NbW3Te8 [Pm] by PBE+D3(BJ) => average DOS within approximately ±0.4 eV of the Fermi level 0.306 states/eV per atom
tetragonal NiLaBN [P4/nmm, No. 129], sulfur substituting for nitrogen, dopant: S, 12.5% by WC => average DOS within approximately ±0.4 eV of the Fermi level 0.415 states/eV per atom
cubic SnInK [F-43m, No. 216], lead substituting for indium, 1-in-8 replacement by LDA => average DOS within approximately ±0.4 eV of the Fermi level 0.159 states/eV per atom
tetragonal Cr$_{2}$BaAs$_{2}$ [I4/mmm, No. 139], strontium substituting for barium, 1-in-5 replacement by PBE => average DOS within approximately ±0.4 eV of the Fermi level 0.648 states/eV per atom, total magnetic moment per cell 0.000 Bohr magnetons, maximum atom-resolved spin moment 2.543 Bohr magnetons
WMo2VSe8 [P-6m2], neutral Se vacancy (site 2 of 4), 36-atom cell by PBE+D3(BJ) => average DOS within approximately ±0.4 eV of the Fermi level 0.215 states/eV per atom, spin polarisation near the Fermi level -3.26 %, total magnetic moment per cell 0.850 Bohr magnetons, maximum atom-resolved spin moment 0.246 Bohr magnetons
monoclinic Ga$_{2}$ZrScGe$_{2}$ [C2, No. 5], titanium substituting for scandium, 1-in-6 replacement by r2SCAN => average DOS within approximately ±0.4 eV of the Fermi level 0.400 states/eV per atom
trigonal NiFeMn [P3m1, No. 156] by PBEsol => average DOS within approximately ±0.4 eV of the Fermi level 1.381 states/eV per atom
Pb$_{3}$Si$_{2}$C$_{3}$, neutral missing carbon atom (site 2 of 3) in a sheet, 32-atom supercell by PBEsol (remark: doubtful) => average DOS within approximately ±0.4 eV of the Fermi level 0.267 states/eV per atom
cubic Co$_{21}$Fe$_{2}$B$_{6}$ [Fm-3m, No. 225], neutral native boron interstitial, 29-atom supercell by AM05 => average DOS within approximately ±0.4 eV of the Fermi level 0.992 states/eV per atom, spin polarisation near the Fermi level -47.48 %, total magnetic moment per cell 27.04 Bohr magnetons, maximum atom-resolved spin moment 2.827 Bohr magnetons
orthorhombic NaBaLi$_{4}$Si$_{2}$ [Pmm2, No. 25], gallium substituting for lithium (site 2 of 2), dopant: Ga, 25% by LDA => average DOS within approximately ±0.4 eV of the Fermi level 0.279 states/eV per atom
monoclinic Mo$_{3}$NbAs$_{4}$ [Pm, No. 6], at a (001) biaxial strain of -1%, indices referred to the ordered structure's axes by PW91 => average DOS within approximately ±0.4 eV of the Fermi level 0.577 states/eV per atom
rhombohedral CoSnO$_{2}$ [R-3m, No. 166], indium substituting for tin, 1-in-7 replacement by r2SCAN => average DOS within approximately ±0.4 eV of the Fermi level 0.142 states/eV per atom
hexagonal MoNbS$_{4}$ [P-6m2, No. 187], vanadium substituting for niobium, 1-in-4 replacement by PW91 (remark: doubtful: the run may have ended in a false, metastable or unconverged electronic or spin state) => average DOS within approximately ±0.4 eV of the Fermi level 0.373 states/eV per atom, spin polarisation near the Fermi level -1.90 %, total magnetic moment per cell 0.364 Bohr magnetons, maximum atom-resolved spin moment 0.159 Bohr magnetons
monoclinic Ti$_{2}$Ta$_{3}$C$_{5}$ [C2/m, No. 12], neutral missing carbon atom (site 3 of 3), 30-atom supercell by PBEsol => average DOS within approximately ±0.4 eV of the Fermi level 0.299 states/eV per atom
orthorhombic TiZr$_{2}$HfN$_{4}$ [Pmm2, No. 25], neutral zirconium antisite on the titanium site, 32-atom supercell by r2SCAN => average DOS within approximately ±0.4 eV of the Fermi level 0.274 states/eV per atom
rutile-type IrO$_{2}$, hydrogen substituting for oxygen, 1-in-16 replacement by r2SCAN => average DOS within approximately ±0.4 eV of the Fermi level 0.454 states/eV per atom
orthorhombic NiCo$_{3}$B$_{2}$ [Cmmm, No. 65], platinum substituting for cobalt (site 3 of 3), dopant: Pt, 5.56% by PBEsol => average DOS within approximately ±0.4 eV of the Fermi level 0.977 states/eV per atom, spin polarisation near the Fermi level -40.47 %, total magnetic moment per cell 15 Bohr magnetons, maximum atom-resolved spin moment 0.980 Bohr magnetons
monoclinic ZrSe$_{3}$ [P2$_{1}$/m, No. 11], lanthanum substituting for zirconium, dopant: La, 12.5% by r2SCAN => average DOS within approximately ±0.4 eV of the Fermi level 0.302 states/eV per atom
MnP-type PdGe [Pnma] by LDA => average DOS within approximately ±0.4 eV of the Fermi level 0.260 states/eV per atom
orthorhombic W$_{3}$TaSi$_{8}$ [Cmmm, No. 65] by LDA => average DOS within approximately ±0.4 eV of the Fermi level 0.230 states/eV per atom
V2NbC3 [P-3m1], W substituting for V, 12.5% W by PBE => average DOS within approximately ±0.4 eV of the Fermi level 0.493 states/eV per atom
tetragonal GaHf$_{2}$Sb$_{3}$ [P-4m2, No. 115], neutral missing antimony atom (8-fold site), 24-atom supercell by PBEsol => average DOS within approximately ±0.4 eV of the Fermi level 0.440 states/eV per atom
cubic ordered Ta$_{0.25}$Nb$_{0.75}$ [Fm-3m, No. 225] by PBEsol => average DOS within approximately ±0.4 eV of the Fermi level 1.333 states/eV per atom, max. Γ phonon freq. (computed cell) 212.6 cm-1, ΔE$_{mix}$ vs. Im-3m Nb and Im-3m Ta 1.014 meV atom⁻¹
orthorhombic WHfO$_{4}$ [Cmmm, No. 65], tin substituting for tungsten, 1-in-4 replacement by PBEsol (remark: doubtful) => average DOS within approximately ±0.4 eV of the Fermi level 0.426 states/eV per atom